Computed values

Crystal	System	Method	Remark	Result
the aqueous cleavage of the Si-Cl bond of Si(SiH3)3-Cl (a cluster model of silicon after a halogen's etch) by HO2⁻ (keeping its O-O bond)	3 further explicit waters, etchant at 1 mol/L, associative path	ωB97M-V/SMD//B3LYP-D4	this method missed its lab check	E$_{el}$(reactant complex) − E$_{el}$(separated reactants) -19.5 kJ/mol; adduct-intermediate electronic energy measured from the reactants at infinite separation -59.4 kJ/mol; electronic energy of the second transition state (Si–Cl bond breaking with hydrogen transfer) with respect to the isolated reactants -41.1 kJ/mol; E$_{elec}$(PC) rel. to isolated reactants -117.6 kJ/mol
HF-induced Si–Si bond scission in the silicon model cluster Si(SiH$_{3}$)$_{2}$(OH)–SiH$_{3}$ in the aqueous phase	plus 6 explicit H2O, etchant conc. 1 M, proceeding associatively	ωB97M-V/SMD//B3LYP-D4	this method missed its lab check	E$_{el}$(reactant complex) − E$_{el}$(separated reactants) -35.4 kJ/mol; TS1 electronic energy relative to the free reactants (Si-F bond forms) -13.9 kJ/mol; first-intermediate (adduct) electronic energy relative to the free reactants -19.7 kJ/mol; electronic energy change from the separated reactants to the second transition state, in which the Si–Si bond is cleaved 23.3 kJ/mol; electronic energy of the bond-cleaved second intermediate (new substituent at the center) measured from the reactants at infinite separation 19.4 kJ/mol; electronic energy of TS3 (H transfer) relative to the separated reactants 31.5 kJ/mol
aqueous oxidation of the Si-Si bond of SiH2(OH)-SiH2CH3 (a cluster model of carbon-doped silicon) by HO2⁻	stepwise oxidation mechanism, 3 additional explicit waters, etchant concentration 1 mol/L	ωB97M-V/SMD//B3LYP-D4	this method missed its lab check	E$_{el}$(reactant complex) − E$_{el}$(separated reactants) -63.7 kJ/mol; TS1 electronic energy relative to the free reactants (Si-O bond forms) -42.2 kJ/mol; adduct-intermediate electronic energy measured from the reactants at infinite separation -58.3 kJ/mol; electronic energy of the second transition state relative to the separated reactants (Si-O forms, Si-Si breaks, O-O breaks and H transfer) -32.4 kJ/mol; E$_{elec}$(PC) rel. to isolated reactants -618.3 kJ/mol
the aqueous cleavage of the Si-H bond of Si(SiH3)(NH2)(OH)-H (a cluster model of silicon with nitrogen) by OH⁻	3 further explicit waters, etchant at 1 mol/L, associative path	ωB97M-V/SMD//B3LYP-D4	this method missed its lab check	E$_{el}$(reactant complex) − E$_{el}$(separated reactants) -73.3 kJ/mol; electronic energy of the first saddle point (Si–O bond making with H transfer) relative to the separated-reactant asymptote -32.6 kJ/mol; adduct-intermediate electronic energy measured from the reactants at infinite separation -65.8 kJ/mol; electronic energy of the second transition state relative to the separated reactants (Si-H breaks and 2 H transfers) -20.0 kJ/mol; E$_{elec}$(PC) rel. to isolated reactants -133.4 kJ/mol
aqueous-phase scission of the indium–phosphorus bond in In(OH)$_{2}$(H$_{2}$O)-PH$_{2}$ (a molecular model for InP) by HBr	microsolvated by 3 additional H2O, c(preassociated etchant) = 1 mol/L, entering ligand first adds to the metal center	ωB97M-V/SMD//B3LYP-D4	this method missed its lab check; includes the metal's uptake of water; the metal may hold too few waters	E$_{el}$(reactant complex) − E$_{el}$(separated reactants) -128.9 kJ/mol; TS1 electronic energy relative to the free reactants (In-Br bond forms) -108.7 kJ/mol; electronic energy of the pre-cleavage intermediate bearing a new non-water ligand on the metal, referenced to the free reactants -133.7 kJ/mol; electronic energy of the second transition state relative to the separated reactants (In-O forms, In-P breaks and H transfer) -1.4 kJ/mol; E$_{elec}$(PC) rel. to isolated reactants -94.5 kJ/mol
cleavage of the Si–Ge bond by aqueous OH⁻ in the SiF$_{3}$-GeH$_{3}$ cluster model of SiGe	plus 3 explicit H2O, etchant conc. 1 M, proceeding associatively	ωB97M-V/SMD//B3LYP-D4	this method missed its lab check	E$_{el}$(reactant complex) − E$_{el}$(separated reactants) -20.4 kJ/mol; first-intermediate (adduct) electronic energy relative to the free reactants -46.8 kJ/mol; electronic energy of the second transition state (2 hydrogen transfers) with respect to the isolated reactants -45.9 kJ/mol; ΔE$_{elec}$ of INT2 (adduct) vs. separated reactants -144.8 kJ/mol; electronic energy of the silicon–germanium bond cleavage transition state (TS3) referenced to the infinitely separated reactants -86.1 kJ/mol; electronic energy of the third intermediate relative to the separated reactants (with the bond broken and a new group on the center) -95.8 kJ/mol
Si-H oxidation step for SiGe in aqueous PAA (peracetic acid) modeled with the SiH(GeH$_{3}$)F-H cluster	stepwise oxidation mechanism, 3 additional explicit waters, etchant concentration 1 mol/L	ωB97M-V/SMD//B3LYP-D4	this method missed its lab check	E$_{el}$(reactant complex) − E$_{el}$(separated reactants) -32.7 kJ/mol; electronic energy of the first saddle point (Si–O bond making with H transfer) relative to the separated-reactant asymptote -14.6 kJ/mol; adduct-intermediate electronic energy measured from the reactants at infinite separation -15.3 kJ/mol; electronic energy of the second transition state relative to the separated reactants (H-O forms, Si-H breaks, O-O breaks and H transfer) 41.8 kJ/mol; E$_{elec}$(PC) rel. to isolated reactants -485.9 kJ/mol
Si–O bond scission by HF(aq) in the Si(OH)$_{3}$-OB(OH)$_{2}$ cluster model of borosilicate glass	plus 3 explicit H2O, etchant conc. 1 M, proceeding associatively	ωB97M-V/SMD//B3LYP-D4	this method missed its lab check	E$_{el}$(reactant complex) − E$_{el}$(separated reactants) -42.0 kJ/mol; TS1 electronic energy relative to the free reactants (Si-F bond forms) -9.4 kJ/mol; first-intermediate (adduct) electronic energy relative to the free reactants -45.9 kJ/mol; relative electronic energy of TS2 (H transfer, separated reactants as zero) -33.2 kJ/mol; ΔE$_{elec}$ of INT2 (adduct) vs. separated reactants -39.7 kJ/mol; electronic energy of the silicon–oxygen bond cleavage transition state (TS3) referenced to the infinitely separated reactants -36.3 kJ/mol
aqueous cleavage of the Si-N bond of Si(NH2)3-NHSiH3 (a cluster model of silicon nitride) by H2O2 (keeping its O-O bond)	plus 3 explicit H2O, etchant conc. 1 M, proceeding associatively	ωB97M-V/SMD//B3LYP-D4	this method missed its lab check	E$_{el}$(reactant complex) − E$_{el}$(separated reactants) -47.6 kJ/mol; TS1 electronic energy relative to the free reactants (Si-O bond forms) -3.5 kJ/mol; first-intermediate (adduct) electronic energy relative to the free reactants -71.2 kJ/mol; relative electronic energy of TS2 (H transfer, separated reactants as zero) -16.7 kJ/mol; ΔE$_{elec}$ of INT2 (adduct) vs. separated reactants -32.4 kJ/mol; electronic energy of the silicon–nitrogen bond cleavage transition state (TS3) referenced to the infinitely separated reactants -7.7 kJ/mol
Si–N bond-breaking reaction of Si(NHSiH$_{3}$)$_{3}$-NH$_{2}$ (a cluster representing silicon nitride) with HF and H$_{3}$PO$_{4}$ in water	microsolvated by 3 additional H2O, c(preassociated etchant) = 1 mol/L, associative path	ωB97M-V/SMD//B3LYP-D4	this method missed its lab check	E$_{el}$(reactant complex) − E$_{el}$(separated reactants) -73.6 kJ/mol; TS1 electronic energy relative to the free reactants (Si-O bond forms) -67.9 kJ/mol; first-intermediate (adduct) electronic energy relative to the free reactants -92.8 kJ/mol; relative electronic energy of TS2 (H transfer, separated reactants as zero) -74.8 kJ/mol; ΔE$_{elec}$ of INT2 (adduct) vs. separated reactants -113.8 kJ/mol; electronic energy of the third transition state relative to the separated reactants (Si-F forms and 2 H transfers) -76.7 kJ/mol
NbO(OH)2-NHNbO(OH)2 + H2O reaction (aq, Nb–N cleavage, cluster model of oxidized Nb nitride surface)	pure-water hydrolysis, 3 explicit water molecules added	ωB97M-V/SMD//B3LYP-D4	this method missed its lab check; includes the metal's uptake of water; the metal may hold too few waters; forms with a further bridge, which can be much lower, were left out	E$_{el}$(reactant complex) − E$_{el}$(separated reactants) -123.3 kJ/mol; E$_{el}$(TS) − ΣE_el(isolated reactants) for Nb–N cleavage -95.1 kJ/mol; E$_{elec}$(PC) rel. to isolated reactants -178.0 kJ/mol
the aqueous cleavage of the Si-Cl bond of Si(OH)3-Cl by HF2⁻	3 further explicit waters, etchant at 1 mol/L, associative path	ωB97M-V/SMD//B3LYP-D4	this method missed its lab check	E$_{el}$(reactant complex) − E$_{el}$(separated reactants) -61.8 kJ/mol; electronic energy of the first saddle point (Si–F bond making with H transfer) relative to the separated-reactant asymptote -40.5 kJ/mol; adduct-intermediate electronic energy measured from the reactants at infinite separation -73.6 kJ/mol; electronic energy ΔE of the second TS (rupture of the Si–Cl bond) measured from the separated reactants -74.3 kJ/mol; E$_{elec}$(PC) rel. to isolated reactants -134.6 kJ/mol
Si-O bond breaking by H2O in the water-solvated SiF$_{3}$-OSiH$_{3}$ cluster model of SiO$_{2}$	associative route in pure H₂O, 3 explicit waters in addition to the reactants	ωB97M-V/SMD//B3LYP-D4	this method missed its lab check	E$_{el}$(reactant complex) − E$_{el}$(separated reactants) -24.7 kJ/mol; TS1 electronic energy relative to the free reactants (Si-O bond forms) -22.3 kJ/mol; first-intermediate (adduct) electronic energy relative to the free reactants -39.5 kJ/mol; relative electronic energy of TS2 (H transfer, separated reactants as zero) -35.7 kJ/mol; ΔE$_{elec}$ of INT2 (adduct) vs. separated reactants -46.3 kJ/mol; electronic energy at the third saddle point (breaking Si···O bond, transfer of H) with the separated reactants taken as zero -12.1 kJ/mol
aqueous cleavage of the Ti-O bond of Ti(OH)3-OSi(OH)3 (a cluster model of a silicate of Ti) by water	3 extra explicit H2O, pure water, hydrolysis reaction	ωB97M-V/SMD//B3LYP-D4	this method missed its lab check; includes the metal's uptake of water; the metal may hold too few waters; forms with a further bridge, which can be much lower, were left out	E$_{el}$(reactant complex) − E$_{el}$(separated reactants) -69.5 kJ/mol; E$_{el}$(TS) − ΣE_el(isolated reactants) for Ti–O cleavage -30.4 kJ/mol; E$_{elec}$(PC) rel. to isolated reactants -39.1 kJ/mol
the aqueous cleavage of the Si-O bond of Si(OSiH3)F2-OSiH3 (a cluster model of SiO2) by two HF	3 further explicit waters, etchant at 1 mol/L, its parts already together, associative path	ωB97M-V/SMD//B3LYP-D4	this method missed its lab check	E$_{el}$(reactant complex) − E$_{el}$(separated reactants) -27.7 kJ/mol; TS1 electronic energy relative to the free reactants (Si-F bond forms) -27.2 kJ/mol; first-intermediate (adduct) electronic energy relative to the free reactants -48.9 kJ/mol; electronic energy of the second transition state (2 hydrogen transfers) with respect to the isolated reactants -23.8 kJ/mol; ΔE$_{elec}$ of INT2 (adduct) vs. separated reactants -27.6 kJ/mol; electronic energy of the silicon–oxygen bond cleavage transition state (TS3) referenced to the infinitely separated reactants -22.7 kJ/mol
Si-H bond cleavage in Si(GeH$_{3}$)(OH)$_{2}$-H (SiGe cluster model) by aqueous OH⁻	plus 3 explicit H2O, etchant conc. 1 M, proceeding associatively	ωB97M-V/SMD//B3LYP-D4	this method missed its lab check	E$_{el}$(reactant complex) − E$_{el}$(separated reactants) -87.1 kJ/mol; TS1 electronic energy relative to the free reactants (Si-O bond forms) -38.0 kJ/mol; adduct-intermediate electronic energy measured from the reactants at infinite separation -74.8 kJ/mol; electronic energy of transition state 2, where the silicon–hydrogen bond breaks and hydrogen is transferred, relative to infinitely separated reactants -30.7 kJ/mol; E$_{elec}$(PC) rel. to isolated reactants -144.0 kJ/mol
aqueous-phase scission of the silicon–oxygen bond in Si(OSiH$_{3}$)(OH)F-OSiH$_{3}$ (a molecular model for SiO$_{2}$) by HF	plus 3 explicit H2O, etchant conc. 1 M, proceeding associatively	ωB97M-V/SMD//B3LYP-D4	this method missed its lab check	E$_{el}$(reactant complex) − E$_{el}$(separated reactants) -35.9 kJ/mol; E$_{el}$(TS1) − E$_{el}$(separated reactants) for Si–F bond formation with 2 H transfers -18.6 kJ/mol; first-intermediate (adduct) electronic energy relative to the free reactants -43.1 kJ/mol; relative electronic energy of TS2 (H transfer, separated reactants as zero) -26.4 kJ/mol; ΔE$_{elec}$ of INT2 (adduct) vs. separated reactants -31.5 kJ/mol; electronic energy of the silicon–oxygen bond cleavage transition state (TS3) referenced to the infinitely separated reactants -26.3 kJ/mol
the aqueous cleavage of the Si-N bond of Si(CH3)2(NH2)-NHSiH3 (a cluster model of SiCN) by HF2⁻	3 further explicit waters, etchant at 1 mol/L, associative path	ωB97M-V/SMD//B3LYP-D4	this method missed its lab check	E$_{el}$(reactant complex) − E$_{el}$(separated reactants) -57.9 kJ/mol; TS1 electronic energy relative to the free reactants (Si-F bond forms) -29.4 kJ/mol; first-intermediate (adduct) electronic energy relative to the free reactants -90.5 kJ/mol; electronic energy of the second transition state (2 hydrogen transfers) with respect to the isolated reactants -9.4 kJ/mol; ΔE$_{elec}$ of INT2 (adduct) vs. separated reactants -13.3 kJ/mol; electronic energy at the third saddle point (breaking Si···N bond, transfer of H) with the separated reactants taken as zero -13.7 kJ/mol
the aqueous cleavage of the Si-Si bond of SiH2(OH)-SiH2F (a cluster model of silicon) by OH⁻	3 further explicit waters, etchant at 1 mol/L, associative path	ωB97M-V/SMD//B3LYP-D4	this method missed its lab check	E$_{el}$(reactant complex) − E$_{el}$(separated reactants) -80.0 kJ/mol; electronic energy of the first saddle point (Si–O bond making with H transfer) relative to the separated-reactant asymptote -40.5 kJ/mol; first-intermediate (adduct) electronic energy relative to the free reactants -85.3 kJ/mol; electronic energy change from the separated reactants to the second transition state, in which the Si–Si bond is cleaved -64.6 kJ/mol; electronic energy of the bond-cleaved second intermediate (new substituent at the center) measured from the reactants at infinite separation -88.5 kJ/mol; electronic energy of TS3 (H transfer) relative to the separated reactants -75.6 kJ/mol
Ge–Si bond oxidation in GeH$_{2}$(SiH$_{3}$)-SiH$_{3}$ (SiGe model cluster) by aqueous HO$_{2}$⁻	stepwise oxidation mechanism, 3 additional explicit waters, etchant concentration 1 mol/L	ωB97M-V/SMD//B3LYP-D4	this method missed its lab check	E$_{el}$(reactant complex) − E$_{el}$(separated reactants) -24.0 kJ/mol; TS1 electronic energy relative to the free reactants (Si-O bond forms) -24.2 kJ/mol; electronic energy of the intermediate relative to the separated reactants (with the bond whole) -41.9 kJ/mol; electronic energy of the second transition state relative to the separated reactants (Ge-O forms, Ge-Si breaks and O-O breaks) -8.1 kJ/mol; E$_{elec}$(PC) rel. to isolated reactants -473.4 kJ/mol
aqueous cleavage of the In-O bond of In(OH)2(H2O)-OZn(OH)(H2O)2 (a cluster model of an oxide of In, Ga, Zn or Sn, such as IGZO or ITO) by OH⁻	explicit solvation by 3 extra waters, 1 molar etchant, hydrolytic mechanism	ωB97M-V/SMD//B3LYP-D4	this method missed its lab check; includes the metal's uptake of water; the metal may hold too few waters; forms with a further bridge, which can be much lower, were left out	E$_{el}$(reactant complex) − E$_{el}$(separated reactants) -127.6 kJ/mol; E$_{el}$(TS) − ΣE_el(isolated reactants) for In–O cleavage -84.0 kJ/mol; E$_{elec}$(PC) rel. to isolated reactants -98.0 kJ/mol
attack by water, facilitated by aqueous H$_{2}$PO$_{4}$⁻, that cleaves the Si–N linkage of a Si(NH$_{2}$)$_{2}$(OH)-NHSiH$_{3}$ cluster representing silicon nitride	plus 3 explicit H2O, etchant conc. 1 M, proceeding associatively	ωB97M-V/SMD//B3LYP-D4	this method missed its lab check	E$_{el}$(reactant complex) − E$_{el}$(separated reactants) -55.0 kJ/mol; TS1 electronic energy relative to the free reactants (Si-O bond forms) -27.9 kJ/mol; first-intermediate (adduct) electronic energy relative to the free reactants -104.2 kJ/mol; electronic energy of the second transition state (2 hydrogen transfers) with respect to the isolated reactants -50.4 kJ/mol; ΔE$_{elec}$ of INT2 (adduct) vs. separated reactants -108.2 kJ/mol; TS3 electronic energy referenced to the free reactants (Si-O bond-forming step) -68.9 kJ/mol
Ge–Ge bond scission by HF$_{2}$⁻ in water for the germanium model cluster Ge(OH)$_{3}$–GeH$_{3}$	plus 3 explicit H2O, etchant conc. 1 M, proceeding associatively	ωB97M-V/SMD//B3LYP-D4	this method missed its lab check	E$_{el}$(reactant complex) − E$_{el}$(separated reactants) -51.8 kJ/mol; TS1 electronic energy relative to the free reactants (Ge-F bond forms) -19.7 kJ/mol; first-intermediate (adduct) electronic energy relative to the free reactants -32.9 kJ/mol; electronic energy change from the separated reactants to the second transition state, in which the Ge–Ge bond is cleaved 70.9 kJ/mol; electronic energy of the bond-cleaved second intermediate (new substituent at the center) measured from the reactants at infinite separation 64.0 kJ/mol; electronic energy of TS3 (H transfer) relative to the separated reactants 73.6 kJ/mol
aqueous cleavage of the Si-N bond of SiCl(OH)2-NHSiH3 (a cluster model of nitride with leftover Cl) by HF	plus 3 explicit H2O, etchant conc. 1 M, proceeding associatively	ωB97M-V/SMD//B3LYP-D4	this method missed its lab check	E$_{el}$(reactant complex) − E$_{el}$(separated reactants) -36.9 kJ/mol; E$_{el}$(TS1) − E$_{el}$(separated reactants) for Si–F bond formation with 2 H transfers -16.8 kJ/mol; first-intermediate (adduct) electronic energy relative to the free reactants -59.8 kJ/mol; relative electronic energy of TS2 (H transfer, separated reactants as zero) -48.3 kJ/mol; ΔE$_{elec}$ of INT2 (adduct) vs. separated reactants -86.5 kJ/mol; electronic energy of the silicon–nitrogen bond cleavage transition state (TS3) referenced to the infinitely separated reactants -69.2 kJ/mol